{"formula": "the reaction N2H4* → NH2NH* + H* on Ir(111) precovered with 7.8 F per nm²", "case": "1.03 nm² cell", "xc": "harmonic transition-state theory on optB88-vdW//rev-vdW-DF2", "remark": "the same calculation in rev-vdW-DF2 missed its lab check on clean surfaces' barriers; the barrier may be too high, as the path starts above the reactants' lowest state", "base-10 logarithm of the forward reaction rate constant in s⁻¹ at 200 °C": -4.2, "base-10 logarithm of the forward reaction rate constant in s⁻¹ at 300 °C": -1.1, "base-10 logarithm of the forward reaction rate constant in s⁻¹ at 400 °C": 1.0}
{"formula": "Al(dmap)Cl₂* → AlCl₂* + dmap* step on the aluminum-terminated NiAl(100) surface", "case": "dmap: 1-dimethylamino-2-propoxide", "xc": "harmonic transition-state theory on optB88-vdW//rev-vdW-DF2", "remark": "the same calculation in rev-vdW-DF2 missed its lab check on barriers; only an estimate, as no saddle converged; further bonds break past the saddle", "base-10 logarithm of the forward reaction rate constant in s⁻¹ at 200 °C": -0.3, "base-10 logarithm of the forward reaction rate constant in s⁻¹ at 300 °C": 2.2, "base-10 logarithm of the forward reaction rate constant in s⁻¹ at 400 °C": 4.0, "common logarithm of the rate constant of the back reaction in s⁻¹ per site, at 300 °C and unit coverages": 3.3, "log10 of the reactive sticking probability at 300 °C": 0.0}
{"formula": "surface reaction SiClN(CH₃)₂* → N(CH₃)₂* + SiCl* on tetragonal MoSi₂(110) (Mo/Si termination)", "xc": "harmonic transition-state theory on optB88-vdW//rev-vdW-DF2", "remark": "the same calculation in rev-vdW-DF2 missed its lab check on barriers", "base-10 logarithm of the forward reaction rate constant in s⁻¹ at 200 °C": 4.5, "base-10 logarithm of the forward reaction rate constant in s⁻¹ at 300 °C": 6.0, "base-10 logarithm of the forward reaction rate constant in s⁻¹ at 400 °C": 7.1, "common logarithm of the rate constant of the back reaction in s⁻¹ per site, at 300 °C and unit coverages": 7.1}
{"formula": "breakdown of Ru(CH₂CHCHCH₂)(CO)₃ already adsorbed on ruthenium (0001) into Ru(CO)₃* and CH₂CHCHCH₂*", "xc": "harmonic transition-state theory on optB88-vdW//rev-vdW-DF2", "remark": "the same calculation in rev-vdW-DF2 missed its lab check on barriers; a ligand is bound by another atom than usual", "base-10 logarithm of the forward reaction rate constant in s⁻¹ at 200 °C": 10.3, "base-10 logarithm of the forward reaction rate constant in s⁻¹ at 300 °C": 10.8, "base-10 logarithm of the forward reaction rate constant in s⁻¹ at 400 °C": 11.2, "common logarithm of the rate constant of the back reaction in s⁻¹ per site, at 300 °C and unit coverages": 9.8}
{"formula": "the reaction CH3C(CH2)N* → CH3C(CH)N* + H* on Al/Cu-terminated θ-CuAl2(101)", "xc": "harmonic transition-state theory on rev-vdW-DF2", "remark": "this method missed its lab check on barriers; the surface itself rearranges", "base-10 logarithm of the forward reaction rate constant in s⁻¹ at 200 °C": 3.3, "base-10 logarithm of the forward reaction rate constant in s⁻¹ at 300 °C": 5.0, "base-10 logarithm of the forward reaction rate constant in s⁻¹ at 400 °C": 6.1, "common logarithm of the rate constant of the back reaction in s⁻¹ per site, at 300 °C and unit coverages": 3.1}
{"formula": "reaction Ni(acac)2* → Ni(acac)* + acac* on Ni/Si-terminated NiSi(111) precovered with 2.6 Si per nm²", "case": "1.54 nm² cell, acac: acetylacetonate", "xc": "harmonic transition-state theory on r2SCAN+rVV10//rev-vdW-DF2", "remark": "the same calculation in rev-vdW-DF2 missed its lab check on clean surfaces' barriers; DFT didn't follow the whole path; may be too fast, as any rise to the separated fragments isn't counted", "base-10 logarithm of the forward reaction rate constant in s⁻¹ at 200 °C": 11.7, "base-10 logarithm of the forward reaction rate constant in s⁻¹ at 300 °C": 11.9, "base-10 logarithm of the forward reaction rate constant in s⁻¹ at 400 °C": 12.0, "log10 of the reactive sticking probability at 300 °C": 0.0}
{"formula": "the reaction HfF3* → HfF2* + F* on Hf/N-terminated HfN(100)", "xc": "harmonic transition-state theory on rev-vdW-DF2", "remark": "this method missed its lab check on barriers", "base-10 logarithm of the forward reaction rate constant in s⁻¹ at 200 °C": 1.4, "base-10 logarithm of the forward reaction rate constant in s⁻¹ at 300 °C": 3.3, "base-10 logarithm of the forward reaction rate constant in s⁻¹ at 400 °C": 4.6, "common logarithm of the rate constant of the back reaction in s⁻¹ per site, at 300 °C and unit coverages": 5.4}
{"formula": "the reaction Ti(CH3C(CH3)O)* → Ti* + CH3C(CH3)O* on Si/Ti-terminated Ti5Si3(0001)", "xc": "harmonic transition-state theory on r2SCAN+rVV10//rev-vdW-DF2", "remark": "the same calculation in rev-vdW-DF2 missed its lab check on barriers; run without spin, with rev-vdW-DF2's change with spin added", "base-10 logarithm of the forward reaction rate constant in s⁻¹ at 200 °C": 6.0, "base-10 logarithm of the forward reaction rate constant in s⁻¹ at 300 °C": 7.1, "base-10 logarithm of the forward reaction rate constant in s⁻¹ at 400 °C": 7.9}
{"formula": "the reaction Rh(CH2CHCH2)(CO)2* → Rh(CO)2* + CH2CHCH2* on Rh(111) precovered with 2.0 CH2CHCH2 per nm²", "case": "1.01 nm² cell", "xc": "harmonic transition-state theory on r2SCAN+rVV10//rev-vdW-DF2", "remark": "the same calculation in rev-vdW-DF2 missed its lab check on clean surfaces' barriers; the layer rearranges into a higher form than its reference, and a lower one may exist; DFT didn't follow the whole path; the slab's lower magnetic state isn't used; may be too fast, as any rise to the separated fragments isn't counted", "base-10 logarithm of the forward reaction rate constant in s⁻¹ at 200 °C": 2.7, "base-10 logarithm of the forward reaction rate constant in s⁻¹ at 300 °C": 4.4, "base-10 logarithm of the forward reaction rate constant in s⁻¹ at 400 °C": 5.6, "log10 of the reactive sticking coefficient at 300 °C, neglecting site blocking by the layer": 0.0}
{"formula": "the reaction CH3CH2I* → CH3CHI* + H* on Mo(110) precovered with 2.7 CH2CHCH2 per nm²", "case": "1.12 nm² cell", "xc": "harmonic transition-state theory on optB88-vdW//rev-vdW-DF2", "remark": "the same calculation in rev-vdW-DF2 missed its lab check on clean surfaces' barriers; the barrier may be too high, as the path starts above the reactants' lowest state; may be too fast, as any rise to the separated fragments isn't counted; a reactant or product has no intact minimum; further bonds break past the saddle", "base-10 logarithm of the forward reaction rate constant in s⁻¹ at 200 °C": 3.9, "base-10 logarithm of the forward reaction rate constant in s⁻¹ at 300 °C": 5.4, "base-10 logarithm of the forward reaction rate constant in s⁻¹ at 400 °C": 6.4}
{"formula": "reaction Al(CH3)* → Al* + CH3* on Al/Ir-terminated IrAl(110) precovered with 9.8 Al per nm²", "case": "in-plane cell area 1.02 nm²", "xc": "harmonic transition-state theory on optB88-vdW//rev-vdW-DF2", "remark": "the same calculation in rev-vdW-DF2 missed its lab check on clean surfaces' barriers; an adsorbed state may be short-lived; the search may have missed a lower arrangement of the layer", "base-10 logarithm of the forward reaction rate constant in s⁻¹ at 200 °C": 7.6, "base-10 logarithm of the forward reaction rate constant in s⁻¹ at 300 °C": 8.5, "base-10 logarithm of the forward reaction rate constant in s⁻¹ at 400 °C": 9.1}
{"formula": "the reaction MoO2Cl2* → MoOCl2* + O* on Si-terminated Mo3Si(110) precovered with 3.7 N(CH3)2 per nm²", "case": "1.35 nm² cell", "xc": "harmonic transition-state theory on RPBE//rev-vdW-DF2", "remark": "the layer rearranges into a higher form than its reference, and a lower one may exist; the search may have missed a lower arrangement of the layer; may be too fast, as any rise to the separated fragments isn't counted; the reactant is unbound in this method, so this means little", "base-10 logarithm of the forward reaction rate constant in s⁻¹ at 200 °C": 7.9, "base-10 logarithm of the forward reaction rate constant in s⁻¹ at 300 °C": 8.8, "base-10 logarithm of the forward reaction rate constant in s⁻¹ at 400 °C": 9.5}
{"formula": "reaction AlH3(N(CH3)3)* → AlH2(N(CH3)3)* + H* on Al-terminated γ-TiAl(110) precovered with 8.8 Cl per nm²", "case": "in-plane cell area 1.37 nm²", "xc": "harmonic transition-state theory on r2SCAN+rVV10//rev-vdW-DF2", "remark": "the same calculation in rev-vdW-DF2 missed its lab check on clean surfaces' barriers; the surface itself rearranges; the layer rearranges into a lower form than its reference; an adsorbed state may be short-lived; it may split as it lands; the layer has a lower arrangement that the search missed; counts from the reactant's rearranged layer; the search may have missed a lower arrangement of the layer; may include a further rebuilding of the surface; the layer is metastable; no saddle, as the path falls straight to the products; the slab's lower magnetic state isn't used; may be too fast, as any rise to the separated fragments isn't counted", "base-10 logarithm of the forward reaction rate constant in s⁻¹ at 200 °C": 9.7, "base-10 logarithm of the forward reaction rate constant in s⁻¹ at 300 °C": 10.1, "base-10 logarithm of the forward reaction rate constant in s⁻¹ at 400 °C": 10.4}
{"formula": "dissociation of adsorbed CNH into CN* and H* on Al-terminated Ni₂Al₃(101̄1)", "xc": "harmonic transition-state theory on optB88-vdW//rev-vdW-DF2", "remark": "the same calculation in rev-vdW-DF2 missed its lab check on barriers", "base-10 logarithm of the forward reaction rate constant in s⁻¹ at 200 °C": -0.8, "base-10 logarithm of the forward reaction rate constant in s⁻¹ at 300 °C": 1.7, "base-10 logarithm of the forward reaction rate constant in s⁻¹ at 400 °C": 3.5, "common logarithm of the rate constant of the back reaction in s⁻¹ per site, at 300 °C and unit coverages": -2.1}
{"formula": "Ir(CH₂CHCH₂)* → Ir(CH₂CHCH)* + H* on Si-terminated IrSi(011) (b < a < c) with 15.3 Si nm⁻² preadsorbed", "case": "in-plane cell area 1.57 nm²", "xc": "harmonic transition-state theory on rev-vdW-DF2", "remark": "this method missed its lab check on clean surfaces' barriers; the surface itself rearranges; an adsorbed state may be short-lived; the layer is metastable", "base-10 logarithm of the forward reaction rate constant in s⁻¹ at 200 °C": -10.6, "base-10 logarithm of the forward reaction rate constant in s⁻¹ at 300 °C": -6.5, "base-10 logarithm of the forward reaction rate constant in s⁻¹ at 400 °C": -3.6}
{"formula": "reaction Ni(EtCp)2* → Ni(EtCp)* + (EtCp)* on Ni(111)", "xc": "harmonic transition-state theory on optB88-vdW//rev-vdW-DF2", "remark": "the same calculation in rev-vdW-DF2 missed its lab check on barriers; only an estimate, as no saddle converged", "base-10 logarithm of the forward reaction rate constant in s⁻¹ at 200 °C": 6.3, "base-10 logarithm of the forward reaction rate constant in s⁻¹ at 300 °C": 7.3, "base-10 logarithm of the forward reaction rate constant in s⁻¹ at 400 °C": 8.0, "common logarithm of the rate constant of the back reaction in s⁻¹ per site, at 300 °C and unit coverages": -7.6, "log10 of the reactive sticking probability at 300 °C": 0.0}
{"formula": "the reaction SiFI3* → SiFI2* + I* on Si/Ti-terminated C54-TiSi2(131) (axes a < b < c)", "xc": "harmonic transition-state theory on RPBE//rev-vdW-DF2", "remark": "an adsorbate has partly split; close to its periodic image, so may depend on the cell's size; it probably has a faster way to split; no saddle, as the path falls straight to the products", "base-10 logarithm of the forward reaction rate constant in s⁻¹ at 200 °C": 12.1, "base-10 logarithm of the forward reaction rate constant in s⁻¹ at 300 °C": 12.3, "base-10 logarithm of the forward reaction rate constant in s⁻¹ at 400 °C": 12.4}
{"formula": "reaction AlBr* + H* → Al* + HBr* on Al-terminated D023-ZrAl3(110)", "xc": "harmonic transition-state theory on r2SCAN+rVV10//rev-vdW-DF2", "remark": "the same calculation in rev-vdW-DF2 missed its lab check on barriers; the path's real top is probably higher; only an estimate, as no saddle converged", "log10 of the forward reaction rate per site in s⁻¹ at unit coverages and 200 °C": -5.2, "log10 of the forward reaction rate per site in s⁻¹ at unit coverages and 300 °C": -1.8, "log10 of the forward reaction rate per site in s⁻¹ at unit coverages and 400 °C": 0.6, "common logarithm of the rate constant of the back reaction in s⁻¹ per site, at 300 °C and unit coverages": 12.3}
{"formula": "the reaction TiF4* → TiF3* + F* on Al-terminated Al3Ti(110) precovered with 3.6 CH3CH(CH2)CH3 per nm²", "case": "1.4 nm² cell", "xc": "harmonic transition-state theory on optB88-vdW//rev-vdW-DF2", "remark": "the same calculation in rev-vdW-DF2 missed its lab check on clean surfaces' barriers; the saddle has no imaginary mode on a rigid slab; the layer rearranges into a higher form than its reference, and a lower one may exist; may be too fast, as any rise to the separated fragments isn't counted", "base-10 logarithm of the forward reaction rate constant in s⁻¹ at 200 °C": 4.2, "base-10 logarithm of the forward reaction rate constant in s⁻¹ at 300 °C": 5.8, "base-10 logarithm of the forward reaction rate constant in s⁻¹ at 400 °C": 6.8, "log10 of the reactive sticking coefficient at 300 °C, neglecting site blocking by the layer": 0.0}
{"formula": "reaction CH₃NC(CH₂)NCH₂* → CH₃NC(CH₂)N* + CH₂* on Al/Cu-terminated η2-CuAl(001) (axes b < c < a)", "xc": "harmonic transition-state theory on optB88-vdW//rev-vdW-DF2", "remark": "the same calculation in rev-vdW-DF2 missed its lab check on barriers", "base-10 logarithm of the forward reaction rate constant in s⁻¹ at 200 °C": -1.4, "base-10 logarithm of the forward reaction rate constant in s⁻¹ at 300 °C": 1.2, "base-10 logarithm of the forward reaction rate constant in s⁻¹ at 400 °C": 3.0, "common logarithm of the rate constant of the back reaction in s⁻¹ per site, at 300 °C and unit coverages": -7.4}
{"formula": "N₂H₄* + Br* → NH₂NH* + HBr* on the Mo/N-terminated β-Mo₂N(001) surface", "xc": "harmonic transition-state theory on RPBE//rev-vdW-DF2", "remark": "a lower minimum lies just before the saddle; no saddle, and the path may rise further", "log10 of the forward reaction rate per site in s⁻¹ at unit coverages and 200 °C": -1.9, "log10 of the forward reaction rate per site in s⁻¹ at unit coverages and 300 °C": 0.9, "log10 of the forward reaction rate per site in s⁻¹ at unit coverages and 400 °C": 2.9}
{"formula": "the reaction SiBr2Cl* → SiBrCl* + Br* on Sc/Si-terminated ScSi(010) (axes c < a < b)", "xc": "harmonic transition-state theory on RPBE//rev-vdW-DF2", "remark": "the saddle has no imaginary mode on a rigid slab; the barrier may be too low, as DFT didn't follow the whole path", "base-10 logarithm of the forward reaction rate constant in s⁻¹ at 200 °C": 12.1, "base-10 logarithm of the forward reaction rate constant in s⁻¹ at 300 °C": 12.2, "base-10 logarithm of the forward reaction rate constant in s⁻¹ at 400 °C": 12.2, "common logarithm of the rate constant of the back reaction in s⁻¹ per site, at 300 °C and unit coverages": 1.3}
{"formula": "SiH₄* dissociation to SiH₃* and H* on the Co/Si-terminated CoSi(100) surface at a preadsorbed CH₂CHCH₂ coverage of 3.4 nm⁻²", "case": "in-plane cell area 1.17 nm²", "xc": "harmonic transition-state theory on rev-vdW-DF2", "remark": "this method missed its lab check on clean surfaces' barriers; the layer rearranges into a higher form than its reference, and a lower one may exist; it may split as it lands", "base-10 logarithm of the forward reaction rate constant in s⁻¹ at 200 °C": 12.0, "base-10 logarithm of the forward reaction rate constant in s⁻¹ at 300 °C": 12.2, "base-10 logarithm of the forward reaction rate constant in s⁻¹ at 400 °C": 12.4}
{"formula": "the reaction Al(CH3)2* → Al(CH3)* + CH3* on Co(0001)", "xc": "harmonic transition-state theory on rev-vdW-DF2", "remark": "this method missed its lab check on barriers", "base-10 logarithm of the forward reaction rate constant in s⁻¹ at 200 °C": 12.0, "base-10 logarithm of the forward reaction rate constant in s⁻¹ at 300 °C": 12.1, "base-10 logarithm of the forward reaction rate constant in s⁻¹ at 400 °C": 12.1, "common logarithm of the rate constant of the back reaction in s⁻¹ per site, at 300 °C and unit coverages": 7.5}
{"formula": "dissociation of adsorbed POF₃ into adsorbed PF₃ and O on Pt(111)", "xc": "harmonic transition-state theory on optB88-vdW//rev-vdW-DF2", "remark": "the same calculation in rev-vdW-DF2 missed its lab check on barriers; the barrier may be too low, as DFT didn't follow the whole path", "base-10 logarithm of the forward reaction rate constant in s⁻¹ at 200 °C": 3.6, "base-10 logarithm of the forward reaction rate constant in s⁻¹ at 300 °C": 4.9, "base-10 logarithm of the forward reaction rate constant in s⁻¹ at 400 °C": 5.8, "common logarithm of the rate constant of the back reaction in s⁻¹ per site, at 300 °C and unit coverages": 6.7, "log10 of the reactive sticking probability at 300 °C": -7.5}
{"formula": "dissociation of adsorbed SiHBr₃ into adsorbed SiHBr₂ and Br on W(110)", "xc": "harmonic transition-state theory on optB88-vdW//rev-vdW-DF2", "remark": "the same calculation in rev-vdW-DF2 missed its lab check on barriers; it probably has a faster way to split", "base-10 logarithm of the forward reaction rate constant in s⁻¹ at 200 °C": 12.6, "base-10 logarithm of the forward reaction rate constant in s⁻¹ at 300 °C": 12.6, "base-10 logarithm of the forward reaction rate constant in s⁻¹ at 400 °C": 12.6, "common logarithm of the rate constant of the back reaction in s⁻¹ per site, at 300 °C and unit coverages": -12.1, "log10 of the reactive sticking probability at 300 °C": 0.0}
{"formula": "elementary step H₂* → 2 H* on the Al/Co-terminated (110) surface of CoAl bearing 7.7 preadsorbed Cl per nm²", "case": "in-plane cell area 0.91 nm²", "xc": "harmonic transition-state theory on rev-vdW-DF2", "remark": "this method missed its lab check on clean surfaces' barriers; it may split as it lands; the program warned about an electronic state", "base-10 logarithm of the forward reaction rate constant in s⁻¹ at 200 °C": -2.3, "base-10 logarithm of the forward reaction rate constant in s⁻¹ at 300 °C": -0.3, "base-10 logarithm of the forward reaction rate constant in s⁻¹ at 400 °C": 1.2}
{"formula": "HfBr₄* + SiH₃* → HfBr₃* + SiH₃Br* on the Si-terminated HfSi(210) surface, Miller indices referred to axes b < c < a", "xc": "harmonic transition-state theory on optB88-vdW//rev-vdW-DF2", "remark": "the same calculation in rev-vdW-DF2 missed its lab check on barriers; close to its periodic image, so may depend on the cell's size; a lower minimum lies just before the saddle", "log10 of the forward reaction rate per site in s⁻¹ at unit coverages and 200 °C": -1.3, "log10 of the forward reaction rate per site in s⁻¹ at unit coverages and 300 °C": 1.3, "log10 of the forward reaction rate per site in s⁻¹ at unit coverages and 400 °C": 3.0}
{"formula": "SiH₃CH₃* → CH₃* + SiH₃* on CoSi₂(111) with Si termination and a PF₃ precoverage of 1.8 per nm²", "case": "in-plane cell area 1.12 nm²", "xc": "harmonic transition-state theory on RPBE//rev-vdW-DF2", "remark": "the reactant is unbound in this method, so this means little", "base-10 logarithm of the forward reaction rate constant in s⁻¹ at 200 °C": -8.3, "base-10 logarithm of the forward reaction rate constant in s⁻¹ at 300 °C": -4.9, "base-10 logarithm of the forward reaction rate constant in s⁻¹ at 400 °C": -2.4}